Computed values

| Compound | Space group | Case | Theory | Remark | Surface energy γ [J/m²] |
|---|---|---|---|---|---|
| YAgIn2 | I4/mmm | (114) surface | DFT-r2SCAN | - | 0.95 |
| zinc-blende CdTe | F-43m | (331) surface | r2SCAN+rVV10 | may be polar | 0.49 |
| YPt7Al2 | I4/mmm | (114) surface | r2SCAN+rVV10 | - | 2.04 |
| BeCd3Te4 | I-42m | (110) facet | DFT-r2SCAN | - | 0.29 |
| NiUAs2 | P4/nmm | (103) facet | DFT-r2SCAN | - | 1.17 |
| Ga16Co3Gd4 | P4/mmm | (110) facet | DFT-r2SCAN | - | 1.31 |
| Ca2BiF | P4/nmm | (110) surface | r2SCAN+rVV10 | - | 0.65 |
| WRh | Pmma | (001) surface | DFT-PBEsol | - | 2.56 |
| MnNiCa3O6 | R-3c | (10-11) facet | DFT-r2SCAN | - | 1.35 |
| Pt2Y5O12 | C2/m | (11-2) facet | DFT-r2SCAN | - | 1.08 |
| Hf2Sc3Sb3 | P6_3/mcm | (11-22) facet | DFT-r2SCAN | - | 1.27 |
| rutile tin(IV) oxide | P4_2/mnm | (310) facet | r2SCAN+rVV10 | - | 1.88 |
| VS3 | P2_1/m | (102) facet | r2SCAN+rVV10 | may be polar | 0.44 |
| Cu2In2Te3S | C2 | (110) surface | r2SCAN+rVV10 | - | 0.50 |
| CdSr3O4 | Pm-3m | (210) facet | DFT-r2SCAN | - | 0.91 |
| Ga8Rh3Y3 | Immm | (123) facet | DFT-r2SCAN | - | 1.33 |